Relaxed structures from a DFT study of O on As's site at the Al core of the 30° Shockley partial in AlAs (F-43m)

They can include metastable forms and reference structures, such as a clean host or a free molecule. Learned potentials proposed many of the starting structures, and made any amorphous part.

The defect in the perfect supercell (Al288As287O, charge +1), relaxed in r2SCAN:
576
Lattice="20.8685 -19.675 0 20.8685 19.675 0 0 0 16.0646" pbc="T T T"
As 20.86 -17.223 0.001
Al 23.183 -16.399 0
As 16.231 -13.952 -0.001
As 23.188 -13.939 0
Al 18.549 -13.125 0
Al 25.508 -13.115 0
As 11.595 -10.664 0.001
As 18.552 -10.664 0
Al 13.914 -9.841 0.001
Al 20.87 -9.841 0
Al 27.836 -9.833 -0.001
As 13.913 -7.382 0.001
As 20.873 -7.38 -0.001
Al 9.275 -6.56 0.002
Al 16.232 -6.56 0
As 9.272 -4.1 0.003
As 16.231 -4.099 0
As 37.063 -4.124 0.025
Al 4.63 -3.28 0.003
Al 11.591 -3.279 0.001
Al 18.55 -3.278 -0.002
As 4.632 -0.82 0.002
As 11.59 -0.818 0.001
As 18.547 -0.817 -0.001
As 39.398 -0.833 0.004
Al 6.952 0.001 0.002
Al 13.909 0.003 0
Al 41.724 -0.006 0.001
As 6.955 2.463 0.001
As 13.909 2.465 0.001
As 20.865 2.46 -0.001
Al 9.273 3.286 0
Al 16.226 3.287 0.001
Al 37.098 3.263 0
As 9.277 5.75 0.001
As 23.186 5.738 0.002
As 16.226 5.75 0.003
Al 11.592 6.573 -0.001
Al 18.548 6.559 0.005
Al 25.504 6.558 -0.001
Al 32.464 6.551 -0.001
As 11.596 9.041 0.003
As 18.55 9.018 0.011
As 25.506 9.016 0.004
Al 20.87 9.835 0.008
Al 27.826 9.834 0.002
Al 13.906 9.863 -0.002
As 13.922 12.339 0.025
As 20.868 12.295 0.012
As 27.825 12.293 0.004
Al 16.254 13.099 0.046
Al 23.187 13.115 0.007
As 23.175 15.574 0.005
Al 18.523 16.39 0
Al 29.073 -3.287 1.937
Al 31.339 -0.084 1.938
Al 19.709 -16.398 2.011
As 19.711 -13.939 2.009
As 26.664 -13.937 2.009
Al 15.073 -13.125 2.007
Al 22.03 -13.117 2.009
As 15.074 -10.665 2.008
As 22.034 -10.657 2.007
As 28.987 -10.656 2.01
Al 10.436 -9.841 2.009
Al 17.392 -9.841 2.008
Al 24.353 -9.837 2.006
As 10.434 -7.382 2.01
As 17.393 -7.381 2.008
As 24.359 -7.375 2.003
As 31.314 -7.375 2.005
Al 12.753 -6.56 2.01
Al 19.711 -6.559 2.006
Al 26.678 -6.556 2.001
As 5.79 -4.1 2.012
As 12.75 -4.1 2.01
As 19.713 -4.098 2.005
As 26.732 -4.098 1.968
As 33.657 -4.126 1.98
Al 8.111 -3.28 2.011
Al 15.069 -3.278 2.008
Al 22.032 -3.28 2
As 1.148 -0.823 2.009
As 8.111 -0.82 2.01
As 15.068 -0.818 2.008
As 22.027 -0.82 2.003
As 29.004 -0.835 1.972
As 35.941 -0.833 2.006
Al 3.471 -0.003 2.01
Al 10.43 0.002 2.009
Al 17.386 0.004 2.007
Al 24.343 0.001 1.997
Al 38.256 -0.004 2.017
As 31.323 2.394 1.969
As 3.473 2.457 2.009
As 10.431 2.463 2.008
As 17.385 2.465 2.009
As 24.344 2.459 2.002
As 38.259 2.453 2.01
Al 5.793 3.278 2.009
Al 12.749 3.285 2.008
Al 19.705 3.28 2.008
Al 26.662 3.279 1.998
Al 33.623 3.264 2.002
As 12.749 5.749 2.008
As 19.706 5.74 2.013
As 26.665 5.737 2.005
As 33.623 5.723 2.004
Al 8.114 6.558 2.01
Al 15.066 6.572 2.01
Al 22.025 6.558 2.011
Al 28.986 6.551 2.002
As 15.066 9.038 2.01
As 22.027 9.017 2.017
As 28.986 9.011 2.009
Al 10.434 9.841 2.016
Al 17.394 9.828 2.024
Al 24.346 9.837 2.012
As 17.406 12.284 2.044
As 24.345 12.296 2.015
Al 19.718 13.113 2.025
Al 26.665 13.115 2.012
As 19.688 15.572 2.012
Al 22.013 16.393 2.011
Al 33.642 -6.577 2.052
Al 35.964 -3.294 2.053
As 20.868 -17.217 4.019
Al 23.187 -16.397 4.018
As 16.234 -13.939 4.016
As 23.187 -13.938 4.017
Al 18.553 -13.117 4.016
Al 25.506 -13.119 4.017
As 11.596 -10.665 4.015
As 18.554 -10.658 4.016
As 25.507 -10.659 4.016
Al 13.915 -9.841 4.016
Al 20.873 -9.837 4.015
Al 27.824 -9.841 4.016
As 13.914 -7.381 4.017
As 20.875 -7.377 4.013
As 27.829 -7.381 4.012
Al 9.274 -6.561 4.019
Al 16.233 -6.559 4.016
Al 23.194 -6.558 4.009
Al 30.147 -6.567 4.008
As 9.269 -4.101 4.02
As 16.231 -4.098 4.016
As 23.212 -4.098 3.998
As 30.156 -4.108 3.984
Al 4.629 -3.282 4.021
Al 11.589 -3.28 4.018
Al 18.55 -3.276 4.013
Al 25.537 -3.281 3.978
Al 32.463 -3.281 3.968
As 4.63 -0.822 4.019
As 11.589 -0.819 4.017
As 18.546 -0.815 4.016
As 25.516 -0.824 3.996
As 32.474 -0.831 3.985
As 39.418 -0.822 4.022
Al 0 0 4.021
Al 6.95 -0.003 4.018
Al 13.907 0.003 4.016
Al 20.865 0.002 4.011
Al 27.833 -0.008 3.985
Al 34.79 -0.002 4.008
As 27.831 2.449 3.996
As 6.952 2.457 4.017
As 13.907 2.464 4.017
As 20.864 2.461 4.016
As 34.785 2.454 4.013
Al 30.155 3.249 3.979
Al 9.271 3.277 4.018
Al 16.224 3.286 4.018
Al 23.183 3.28 4.011
Al 37.103 3.279 4.017
As 9.272 5.737 4.018
As 16.224 5.749 4.021
As 23.184 5.739 4.018
As 30.151 5.713 4
Al 11.59 6.556 4.02
Al 18.547 6.556 4.024
Al 25.503 6.558 4.013
Al 32.464 6.551 4.01
As 11.593 9.017 4.021
As 18.549 9.015 4.033
As 25.505 9.017 4.02
Al 13.913 9.827 4.034
Al 20.868 9.836 4.026
Al 27.825 9.834 4.016
As 20.87 12.296 4.034
As 27.823 12.294 4.021
Al 16.24 13.108 4.045
Al 23.188 13.116 4.026
As 23.174 15.575 4.022
Al 18.559 16.395 4.035
As 37.114 -4.108 4.055
As 13.924 12.284 4.054
Al 19.712 -16.395 6.026
As 19.71 -13.937 6.026
As 26.663 -13.939 6.026
Al 15.076 -13.117 6.024
Al 22.029 -13.118 6.025
As 15.076 -10.659 6.025
As 22.029 -10.658 6.024
As 28.983 -10.66 6.024
Al 10.437 -9.843 6.024
Al 17.395 -9.837 6.024
Al 24.347 -9.84 6.023
As 10.435 -7.383 6.026
As 17.395 -7.378 6.024
As 24.349 -7.38 6.02
As 31.302 -7.382 6.021
Al 12.754 -6.56 6.025
Al 19.714 -6.558 6.022
Al 26.664 -6.562 6.015
Al 33.618 -6.567 6.045
As 5.783 -4.101 6.033
As 12.752 -4.099 6.026
As 19.717 -4.097 6.017
As 26.668 -4.102 6.003
As 33.63 -4.107 5.979
Al 8.106 -3.282 6.029
Al 15.071 -3.277 6.024
Al 22.038 -3.28 6.007
Al 28.978 -3.277 5.982
Al 35.946 -3.276 6.045
As 1.155 -0.822 6.03
As 8.108 -0.822 6.028
As 15.068 -0.816 6.025
As 22.03 -0.821 6.015
As 28.985 -0.821 5.999
As 35.943 -0.821 6.022
Al 3.475 -0.002 6.029
Al 10.428 -0.002 6.027
Al 17.385 0.008 6.025
Al 24.347 -0.002 6.004
Al 31.298 0.003 5.982
Al 38.263 0.002 6.028
As 3.475 2.457 6.027
As 10.429 2.459 6.027
As 17.382 2.471 6.03
As 24.348 2.457 6.014
As 31.306 2.456 6.004
As 38.26 2.458 6.025
Al 5.794 3.276 6.026
Al 12.748 3.279 6.027
Al 19.704 3.281 6.026
Al 26.666 3.277 6.005
Al 33.624 3.28 6.016
As 12.749 5.74 6.029
As 19.704 5.74 6.033
As 26.668 5.734 6.017
As 33.625 5.736 6.021
Al 28.989 6.547 6.009
Al 8.113 6.554 6.026
Al 15.068 6.559 6.036
Al 22.024 6.559 6.028
As 15.07 9.019 6.046
As 22.024 9.019 6.036
As 28.988 9.008 6.02
Al 10.431 9.831 6.027
Al 17.39 9.833 6.042
Al 24.345 9.837 6.03
As 24.343 12.297 6.035
Al 19.712 13.115 6.043
Al 26.664 13.114 6.03
As 19.706 15.574 6.047
Al 22.025 16.394 6.038
As 17.392 12.294 6.052
Al 32.441 -3.266 7.947
As 20.866 -17.218 8.035
Al 23.186 -16.398 8.035
As 16.233 -13.938 8.033
As 23.186 -13.938 8.034
Al 18.553 -13.117 8.034
Al 25.505 -13.12 8.034
As 11.597 -10.662 8.033
As 18.553 -10.658 8.034
As 25.506 -10.659 8.032
Al 13.916 -9.839 8.034
Al 20.872 -9.838 8.033
Al 27.823 -9.843 8.031
As 13.915 -7.38 8.034
As 20.873 -7.379 8.032
As 27.822 -7.381 8.026
Al 9.276 -6.561 8.035
Al 16.234 -6.558 8.033
Al 23.191 -6.561 8.03
Al 30.134 -6.563 8.017
As 9.271 -4.101 8.035
As 16.235 -4.098 8.031
As 23.186 -4.101 8.022
As 30.135 -4.1 7.996
Al 4.622 -3.283 8.045
Al 11.591 -3.279 8.034
Al 18.555 -3.278 8.028
Al 25.497 -3.277 8.005
As 4.628 -0.823 8.039
As 11.59 -0.818 8.035
As 18.549 -0.817 8.03
As 25.502 -0.82 8.017
As 32.459 -0.813 7.997
As 39.415 -0.823 8.037
Al -0.002 -0.001 8.037
Al 6.949 -0.003 8.037
Al 13.908 0.004 8.035
Al 20.868 -0.001 8.025
Al 27.813 0.007 8
Al 34.782 0.008 8.018
As 6.951 2.457 8.036
As 13.907 2.466 8.037
As 20.868 2.459 8.03
As 27.823 2.461 8.017
As 34.782 2.46 8.027
Al 9.27 3.277 8.035
Al 16.223 3.293 8.042
Al 23.187 3.277 8.024
Al 30.138 3.285 8.006
Al 37.104 3.281 8.032
As 9.272 5.739 8.035
As 23.188 5.736 8.032
As 30.146 5.739 8.024
Al 11.589 6.558 8.036
Al 18.545 6.561 8.043
Al 25.507 6.555 8.027
Al 32.467 6.554 8.031
As 11.592 9.019 8.036
As 25.507 9.014 8.034
Al 20.865 9.838 8.046
Al 27.828 9.83 8.031
As 27.826 12.291 8.036
Al 23.183 13.116 8.045
As 37.09 -4.1 8.063
As 16.22 5.759 8.055
As 18.544 9.021 8.053
Al 13.909 9.841 8.052
As 13.908 12.304 8.063
As 20.862 12.299 8.053
Al 16.231 13.115 8.056
As 23.163 15.576 8.057
Al 18.544 16.394 8.053
Al 19.709 -16.398 10.043
As 19.71 -13.939 10.043
As 26.663 -13.938 10.043
Al 15.075 -13.121 10.043
Al 22.029 -13.119 10.043
As 15.075 -10.663 10.043
As 22.031 -10.659 10.042
As 28.982 -10.656 10.041
Al 10.437 -9.841 10.041
Al 17.393 -9.84 10.043
Al 24.35 -9.84 10.042
As 10.436 -7.381 10.043
As 17.393 -7.38 10.041
As 24.353 -7.38 10.041
As 31.295 -7.379 10.03
Al 12.755 -6.56 10.042
Al 19.712 -6.559 10.04
Al 26.671 -6.565 10.037
As 5.791 -4.102 10.047
As 12.753 -4.099 10.041
As 19.712 -4.099 10.038
As 26.645 -4.104 10.023
As 33.633 -4.109 9.965
Al 8.112 -3.28 10.044
Al 15.072 -3.278 10.04
Al 22.031 -3.28 10.036
Al 28.938 -3.265 9.973
As 8.112 -0.819 10.044
As 15.07 -0.817 10.041
As 22.027 -0.821 10.035
As 28.97 -0.812 10.015
As 35.938 -0.816 10.03
Al 3.467 -0.005 10.048
Al 10.431 0.003 10.043
Al 17.388 0.003 10.039
Al 24.342 0.001 10.028
Al 31.273 0.036 9.973
Al 38.261 0.002 10.041
As 3.471 2.455 10.045
As 10.432 2.466 10.045
As 17.387 2.465 10.043
As 24.346 2.458 10.034
As 31.3 2.478 10.024
As 38.257 2.457 10.042
Al 5.792 3.277 10.044
Al 12.75 3.289 10.046
Al 19.707 3.279 10.04
Al 26.662 3.28 10.029
Al 33.629 3.273 10.038
As 19.708 5.739 10.046
As 26.666 5.737 10.037
As 33.625 5.73 10.042
As 12.749 5.755 10.05
Al 8.113 6.557 10.042
Al 22.028 6.556 10.042
Al 28.986 6.553 10.037
As 22.029 9.016 10.048
As 28.987 9.012 10.041
Al 10.43 9.833 10.04
Al 24.348 9.835 10.044
As 24.346 12.294 10.049
Al 26.666 13.112 10.045
Al 33.606 -6.576 10.07
Al 35.951 -3.262 10.071
As 1.142 -0.825 10.051
Al 15.059 6.596 10.065
As 15.048 9.074 10.091
Al 17.383 9.843 10.061
As 17.381 12.302 10.067
Al 19.701 13.119 10.062
As 19.648 15.577 10.092
Al 21.988 16.392 10.067
Al 32.186 -3.086 11.562
As 11.596 -10.663 12.05
As 20.872 -7.381 12.048
Al 16.233 -6.559 12.049
Al 23.19 -6.561 12.048
Al 30.168 -6.578 12.048
As 16.232 -4.099 12.048
As 23.194 -4.101 12.046
As 30.082 -4.11 12.019
Al 11.592 -3.279 12.05
Al 18.55 -3.278 12.047
Al 25.509 -3.276 12.045
As 18.548 -0.818 12.047
As 25.502 -0.82 12.038
As 32.451 -0.761 12.019
Al 13.91 0.003 12.049
Al 20.866 0 12.044
Al 27.812 0.006 12.031
Al 34.806 -0.02 12.048
As 20.867 2.459 12.047
As 27.822 2.46 12.039
Al 23.184 3.279 12.044
Al 30.14 3.271 12.046
As 23.187 5.737 12.049
As 30.146 5.729 12.047
Al 25.506 6.557 12.046
Al 32.464 6.553 12.049
Al 27.827 9.833 12.05
As 20.857 -17.227 12.053
Al 23.18 -16.401 12.053
As 16.23 -13.95 12.052
As 23.187 -13.941 12.052
Al 18.549 -13.125 12.052
Al 25.507 -13.117 12.052
As 18.551 -10.664 12.051
As 25.514 -10.655 12.051
Al 13.915 -9.841 12.05
Al 20.87 -9.842 12.05
Al 27.833 -9.834 12.053
As 13.914 -7.381 12.05
As 27.842 -7.371 12.052
Al 9.276 -6.56 12.051
As 9.273 -4.1 12.051
Al 4.63 -3.281 12.054
As 4.632 -0.821 12.053
As 11.591 -0.818 12.05
As 39.387 -0.836 12.059
Al 6.953 0.002 12.052
Al 41.718 -0.011 12.059
As 34.779 2.436 12.053
As 6.955 2.464 12.051
As 13.909 2.465 12.051
Al 9.274 3.288 12.052
Al 16.227 3.287 12.05
Al 37.098 3.265 12.054
As 9.279 5.754 12.052
As 16.227 5.751 12.056
Al 11.595 6.58 12.058
Al 18.549 6.56 12.055
As 18.549 9.02 12.061
As 25.507 9.015 12.051
As 11.596 9.052 12.058
Al 20.87 9.835 12.056
Al 13.886 9.93 12.107
As 20.866 12.295 12.062
As 27.826 12.293 12.052
Al 16.219 13.124 12.067
Al 23.186 13.114 12.057
As 23.175 15.573 12.058
Al 18.454 16.387 12.108
As 36.943 -4.103 12.161
As 13.863 12.444 12.16
As 26.686 -4.101 14.049
As 28.975 -0.816 14.04
Al 24.342 0.002 14.049
Al 26.66 3.28 14.05
Al 19.682 -16.43 14.059
As 19.697 -13.964 14.058
As 26.682 -13.917 14.058
Al 15.073 -13.124 14.058
Al 22.019 -13.131 14.058
As 15.073 -10.664 14.058
As 22.027 -10.667 14.057
As 29.032 -10.602 14.059
Al 10.436 -9.841 14.058
Al 17.392 -9.841 14.058
Al 24.347 -9.843 14.057
Al 31.358 -9.746 14.064
As 10.435 -7.382 14.059
As 17.392 -7.381 14.057
As 24.353 -7.381 14.054
As 31.418 -7.232 14.066
Al 12.754 -6.56 14.058
Al 19.711 -6.559 14.056
Al 26.671 -6.561 14.058
As 5.791 -4.101 14.061
As 12.752 -4.1 14.058
As 19.712 -4.099 14.055
Al 8.112 -3.28 14.059
Al 15.071 -3.278 14.057
Al 22.03 -3.28 14.053
Al 28.996 -3.263 14.069
As 35.84 -0.98 14.067
As 1.151 -0.822 14.061
As 8.112 -0.819 14.059
As 15.069 -0.818 14.057
As 22.026 -0.82 14.052
Al 38.191 -0.086 14.065
Al 3.474 0.002 14.06
Al 10.431 0.002 14.058
Al 17.387 0.004 14.055
Al 31.29 -0.021 14.069
As 31.309 2.436 14.05
As 38.223 2.393 14.06
As 3.48 2.464 14.059
As 10.432 2.465 14.058
As 17.386 2.465 14.057
As 24.344 2.459 14.052
Al 5.801 3.292 14.059
Al 12.75 3.286 14.058
Al 19.706 3.28 14.056
Al 33.624 3.269 14.059
As 19.708 5.739 14.061
As 26.665 5.737 14.054
As 33.622 5.727 14.055
As 12.752 5.75 14.06
Al 8.135 6.595 14.059
Al 15.067 6.574 14.06
Al 22.027 6.557 14.058
Al 28.985 6.552 14.055
As 15.07 9.042 14.067
As 22.028 9.016 14.063
As 28.986 9.011 14.058
Al 17.395 9.843 14.069
Al 24.348 9.836 14.06
As 17.384 12.301 14.075
As 24.346 12.295 14.063
Al 19.706 13.11 14.07
Al 26.666 13.114 14.06
As 19.686 15.569 14.068
Al 22.013 16.394 14.062
Al 33.706 -6.188 14.208
Al 35.619 -3.485 14.21
O 33.895 -4.294 14.531
Al 32.75 -3.485 15.855
As 30.311 -4.104 15.974
As 32.521 -0.979 15.975
As 25.516 -10.654 16.063
As 27.842 -7.373 16.06
Al 23.191 -6.56 16.062
Al 30.155 -6.552 16.056
As 23.198 -4.1 16.059
Al 25.517 -3.281 16.055
As 25.505 -0.822 16.054
Al 20.865 0.001 16.061
Al 27.818 0.003 16.053
Al 34.778 -0.016 16.056
As 34.781 2.438 16.061
As 27.825 2.458 16.055
Al 23.183 3.28 16.061
Al 30.147 3.266 16.056
As 30.147 5.725 16.06
